At the hybrid DFT (HSE06) level, inverse Heusler Mn2FeGa in #216 shows a density of states within about 0.2 eV of the Fermi level of 0.365 states/eV per atom, a spin polarisation near the Fermi level of -40.48 % and a largest spin moment on one atom of 4.357 μB. According to PBEsol+SOC, tetragonal TaPt in #129 (+3% biaxial strain parallel to (100), zero out-of-plane strain) has a density of states within about 0.2 eV of the Fermi level of 0.495 states/eV per atom and a mean Fermi velocity of 5.347 10⁵ m/s. At the DFT (r2SCAN) level, orthorhombic Nb4CN3 in #25 shows a density of states within about 0.2 eV of the Fermi level of 0.389 states/eV per atom. At the DFT (LDA) level, orthorhombic TiRh5 in #65 shows a density of states within about 0.2 eV of the Fermi level of 1.083 states/eV per atom. According to DFT (PBEsol), rhombohedral MgCrH6 in #148 has a density of states within about 0.2 eV of the Fermi level of 0.117 states/eV per atom and a spin polarisation near the Fermi level of -14.05 %. At the DFT (r2SCAN) level, rhombohedral ordered YTe0.5Se0.5 in #160 ([11-20] axis strained uniaxially by +0.75%) shows a density of states within about 0.2 eV of the Fermi level of 0.180 states/eV per atom, an energy relative to the unstrained cell of 0.396 meV/atom and a uniaxial stress, positive in tension of 0.647 GPa. According to DFT (r2SCAN), rhombohedral Ga3Al2N2As3 in #160 (fixed Ga3Al2N2P3 cell) has a density of states within about 0.2 eV of the Fermi level of 0.080 states/eV per atom. At the rVV10 level, rhombohedral In4BP4Sb in #160 (at a pressure of 3 GPa) (remark: doubtful) shows a density of states within about 0.2 eV of the Fermi level of 0.128 states/eV per atom. According to DFT (PBEsol), MgYAu2Cd2 in P-3m1 has a density of states within about 0.2 eV of the Fermi level of 0.487 states/eV per atom, a shear modulus (Hill average) of 21.61 GPa, a Young's modulus (Hill average) of 59.73 GPa, an elastic constant C11 of 147.6 GPa, an elastic constant C12 of 100.2 GPa and an elastic constant C13 of 50.02 GPa. At the HSEsol+SOC level, La4Mg3Ga in R-3m shows a density of states within about 0.2 eV of the Fermi level of 0.854 states/eV per atom. According to AM05, Pb2GeSn in P3m1 has a density of states within about 0.2 eV of the Fermi level of 0.191 states/eV per atom. At the rVV10 level, CdI2-type vanadium ditelluride (shear strain of +6.75% between the [1-100] and [11-20] directions) shows a density of states within about 0.2 eV of the Fermi level of 0.685 states/eV per atom, a mean Fermi velocity of 2.398 10⁵ m/s, a spin polarisation near the Fermi level of 63.84 %, a largest spin moment on one atom of 1.373 μB, an energy relative to the unstrained cell of 3.902 meV/atom and a shear stress of 0.972 GPa.